Simulation summary

| formula | space group | system | lab value | theory | remark | result |
|---|---|---|---|---|---|---|
| triclinic AgZn2InSe4 | P1 | neutral Zn monovacancy (site 1 of 2), 32 atoms per supercell | - | HSE03 | doubtful: the moment doesn't fit the electron count, so bands are partly filled on this k-mesh | calculated largest spacing between adjacent energy levels near the Fermi level 0.798 eV; calculated E_gap (HOMO-LUMO) 0.000 eV; net spin magnetization integrated over the cell 1 μB; max. atomic spin moment m_s 0.172 μB |
| LuSH | P4/nmm | - | - | PBEsol | - | calculated largest spacing between adjacent energy levels near the Fermi level 0.217 eV; calculated E_gap (HOMO-LUMO) 0.217 eV |
| fluorite calcium difluoride | - | La-on-Ca substitution, 1 out of 8 | undoped CaF2 (Fm-3m): band gap = 11.92 eV | PBE | - | calculated largest spacing between adjacent energy levels near the Fermi level 6.737 eV; calculated E_gap (HOMO-LUMO) 0.000 eV |
| ordered W0.5Mo0.5S2 | - | vanadium-on-Mo substitution in a sheet, doped with 25% vanadium, biaxially strained in-plane by +2% | - | HSE06 | doubtful | calculated largest spacing between adjacent energy levels near the Fermi level 0.668 eV; net spin magnetization integrated over the cell 1 μB; max. atomic spin moment m_s 0.781 μB |